[r²SCAN] low-density amorphous structure of InGaZnO4 at 5.53 grams per cubic centimetre, O atom (bonded to 2 In and 1 Zn; 3.68 Å from the defect) at an O vacancy (charge 0; the missing O was bonded to 2 In and 1 Zn; nearest metals In at 1.6 Å, In at 1.9 Å, Zn at 3.4 Å, Zn at 3.4 Å and Zn at 3.5 Å) (remark: not checked against measurements; a learned potential made the glass; with the core hole its sign may differ): O 1s binding energy shift in the initial-state approximation, relative to the O mean in the pristine film = -0.37 eV, ΔE_B(O 1s, initial state) with respect to the same site in the defect-free cell = 0.26 eV